First-principles data

## AlI2 adsorbed on the Al/Sc-terminated Al3Sc(111) surface
rev-vdW-DF2 results
shortest aluminum-aluminum bond from adsorbate to surface: 2.59 angstrom
closest Al(ads)–Sc(surf) contact: 2.99 angstrom
closest I(ads)–Sc(surf) contact: 3.17 angstrom
longest intra-adsorbate Al-I bond length: 2.67 angstrom